MACE-MPA-0 (machine-learned potential) predicts that CoPd3Si4 (Pm) has a mean atomic volume of 13.9 Å3/atom.